Simulation summary

Formula	Space group	Method	L* (CIELAB colour)	CIELAB a*	b* value	CIELAB chroma C*
orthorhombic Ti2Zn3Ga3	Pmmm	r2SCAN	77	-3	3	5
monoclinic Ca8PdAu2	C2/m	r2SCAN	86	-1	5	6
tetragonal AgZn	I41/amd	r2SCAN	90	1	8	8
LaY4Au5	P4/mmm	r2SCAN	74	0.00	14	14
Zr5BBi3	P63/mcm	r2SCAN	78	-2	6	6
Y2Pd4ZnSn3	P-4m2	r2SCAN	74	6	9	11
tetragonal La2Ir4GeP3	P-4m2	r2SCAN	71	2	2	3
tetragonal NiPdCuGa	I-4m2	r2SCAN	79	2	-1	3
cubic ZrRh2Zn	Fm-3m	r2SCAN	70	12	-9	15
orthorhombic Ti2RhIr	Cmcm	r2SCAN	77	2	-2	3
trigonal MgGeP	P-3m1	r2SCAN	60	-3	-6	6
cubic Sc2RuAg	Fm-3m	r2SCAN	75	2	2	3
FeRh2Zn	P4/mmm	r2SCAN	81	-3	-2	4
tetragonal Pd4PtCu5	P4/mmm	r2SCAN	82	0.00	4	4
tetragonal Ti4TaC5	I4/m	r2SCAN	73	0.00	0.00	1
hexagonal ScNi6Ge6	P6/mmm	r2SCAN	76	-2	6	6
tetragonal RhZn2	I41/amd	r2SCAN	74	5	2	5
cubic HfTiMoRh	F-43m	r2SCAN	79	2	-6	6
orthorhombic K3LuB24	Amm2	r2SCAN	52	-3	-8	8
orthorhombic ThPa2Fe	Cmcm	r2SCAN	85	1	0.00	1
sillenite-type Bi12AlO20	-	r2SCAN	49	-1	-5	5
orthorhombic Y2PdSe	Cmcm	r2SCAN	70	-1	14	14
monoclinic La2C2Bi	C2/c	r2SCAN	67	-1	0.00	1
orthorhombic In2SnAs3	Imm2	r²SCAN+rVV10	67	-3	0.00	3